Simulation summary

[PET-OMat-S (machine-learned potential)] Rb2SeCl4IBr [I4mm], +1.2% biaxial strain in the (110) plane: strain energy E_s = 0.421 meV per atom, average in-plane stress (tensile positive) = 0.168 GPa
[r2SCAN+D4+SOC] Cd4HgSSe4 [R3m, rhombohedral], +1.6% biaxial strain in the (0001) plane: strain energy E_s = 3.851 meV per atom, average in-plane stress (tensile positive) = 1.377 GPa
[DFT (PBEsol)] BaCa2Br6 [P-31m, trigonal], +1.2% uniaxial strain along [0001]: strain energy E_s = 0.185 meV per atom, stress along the uniaxial loading direction (positive for tension) = 0.139 GPa
[MS1] Mg3BN3 [P4/mmm], +2.4% uniaxial strain along [110]: strain energy E_s = 2.262 meV per atom, stress along the uniaxial loading direction (positive for tension) = 2.950 GPa
[DFT (r2SCAN)] Cd2Zn2S3Te [R3m], -2% biaxial strain in the (0001) plane: strain energy E_s = 6.431 meV per atom, average in-plane stress (tensile positive) = -2.159 GPa
[DFT (r2SCAN)] Sc2GaN3 [I4/mmm], +2% biaxial strain in the (001) plane: strain energy E_s = 9.114 meV per atom, average in-plane stress (tensile positive) = 6.569 GPa
[AM05] aluminum nitride [F-43m, cubic], +3.6% shear strain between [001] and [110]: strain energy E_s = 7.644 meV per atom, shear stress τ = 6.489 GPa
[DFT (PBEsol)] ZrSi2CGe2 [Imm2, orthorhombic], -1.5% biaxial strain in the (100) plane (remark: doubtful): strain energy E_s = 6.465 meV per atom
[PET-MAD-S 1.6 (machine-learned potential)] CaScZn4 [Pmmm, orthorhombic], -1% biaxial strain in the (001) plane: strain energy E_s = 1.429 meV per atom, average in-plane stress (tensile positive) = -1.241 GPa
[MACE-MPA-0 (machine-learned potential)] Ag2VPO6 [C2/m, monoclinic], -1% biaxial strain in the (010) plane: strain energy E_s = 0.759 meV per atom, average in-plane stress (tensile positive) = -0.918 GPa
[DFT (r2SCAN)] rhombohedral aluminium carbide, +2% uniaxial strain along [11-20]: strain energy E_s = 4.115 meV per atom, stress along the uniaxial loading direction (positive for tension) = 5.758 GPa
[PET-OMat-S+D3(BJ) (machine-learned potential)] Sr2CrNbO6 [C2/m], +2% uniaxial strain along [010] (remark: not the ground state): strain energy E_s = 3.545 meV per atom, stress along the uniaxial loading direction (positive for tension) = 4.538 GPa
[rigid-ion Morse (force field)] ordered Mg0.4Zn0.6O [I-4m2, tetragonal], -2% biaxial strain in the (001) plane: strain energy E_s = 2.405 meV per atom, average in-plane stress (tensile positive) = -1.709 GPa
[DFT (r2SCAN)] CsRb2InBr4 [P2/m], +1.2% uniaxial strain along [010]: strain energy E_s = 0.200 meV per atom, stress along the uniaxial loading direction (positive for tension) = 0.128 GPa
[SevenNet-0 (machine-learned potential)] LaPtAs [I4_1md, tetragonal], +3% biaxial strain in the (110) plane: strain energy E_s = 14.23 meV per atom, average in-plane stress (tensile positive) = 3.262 GPa
[r2SCAN+rVV10] 2H-barium nickelate [P6_3/mmc, hexagonal], +0.75% biaxial strain in the (10-10) plane: strain energy E_s = 1.074 meV per atom, average in-plane stress (tensile positive) = 1.743 GPa
[BLYP] calcium indate [Cmcm, orthorhombic], +1.5% biaxial strain in the (100) plane, other dimensions held: strain energy E_s = 5.652 meV per atom, average in-plane stress (tensile positive) = 4.226 GPa
[PET-OMAD-S (machine-learned potential)] MgZr3N [Pmmm, orthorhombic], -3.6% uniaxial strain along [100]: strain energy E_s = 11.97 meV per atom, stress along the uniaxial loading direction (positive for tension) = -5.720 GPa
[DFT (PBEsol)] NaScAg2Cl6 [R3, rhombohedral], +1.5% biaxial strain in the (0001) plane: strain energy E_s = 1.405 meV per atom, average in-plane stress (tensile positive) = 0.652 GPa
[mBEEF] SrCa4CdSe6 [C2/m, monoclinic], -3.6% biaxial strain in the (010) plane: strain energy E_s = 24.15 meV per atom, average in-plane stress (tensile positive) = -4.098 GPa
[DFT (PBEsol)] Cd3Hg2Zn3S8 [P3m1, trigonal], -3% biaxial strain in the (0001) plane, other dimensions held: strain energy E_s = 18.93 meV per atom, average in-plane stress (tensile positive) = -4.716 GPa
[r2SCAN+D3(BJ)] ZrSSe [P2_1/m, monoclinic], -0.75% biaxial strain in the (100) plane: strain energy E_s = 1.303 meV per atom, average in-plane stress (tensile positive) = -1.159 GPa
[DFT (r2SCAN)] SrSnV2O8 [P-3m1], -4.5% biaxial strain in the (11-20) plane, other dimensions held: strain energy E_s = 37.19 meV per atom, average in-plane stress (tensile positive) = -9.485 GPa
[MS1] Ba2BiNbO6 [R-3], -1% biaxial strain in the (0001) plane: strain energy E_s = 2.429 meV per atom, average in-plane stress (tensile positive) = -2.220 GPa